Calculated properties

formula & space group & system & theory & remark & result \\
\hline
wurtzite GaN & P6$_{3}$mc & complex of a F dopant on a N site and an In dopant on a Ga site, charge +2, Cs symmetry & PBEsol at r²SCAN's lattice & - & average distance between the defect F and its 3 neighbouring Ga atoms in a supercell of 72 lattice sites sampled at a single k-point 2.190 Å \\
amorphous ternary oxide containing indium and gallium in a mole ratio of 1 to 5 & - & O atom (bonded to 1 In and 2 Ga; 1.62 Å from the defect) at an O vacancy holding two H (charge +2; as one H on metal and a hydroxyl; the missing O was bonded to 3 Ga; nearest metals Ga at 1.8 Å, Ga at 2.1 Å, Ga at 2.1 Å, Ga at 3.1 Å and Ga at 3.6 Å) & DFT (r2SCAN) & such values missed their lab check; a learned potential made the glass & ¹⁷O QCC (C_Q) 4.00 MHz; electric-field-gradient (EFG) asymmetry η 0.30 \\
hydrogen-covered GaN(0001) & - & neutral P atom on N's site, H on three top atoms in four, 1.05 nm² cell & RPBE//r²SCAN+rVV10 & r2SCAN+rVV10 missed its lab check; includes a rearrangement of the surface & segregation energy from layer 6 to layer 4, negative if favorable -0.28 eV \\
interstitial F at the Si-terminated CoSi$_{2}$(111)/N-terminated WC-type TaN(0001) coincidence interface & - & one solute atom per 0.86 nm², matched at 7:12 surface cells, rotated by 10.9°, TaN strained by -2.2% and -2.2% & DFT-PBEsol & not checked against measurements; an idealized interface, with no sites tried inside the TaN; a lower structure may exist; the clean interface may be only metastable & segregation energy from its most stable form, which pushes one Co off its site into an interstice, in bulk CoSi2 (negative if bound) (most stable site) -1.67 eV \\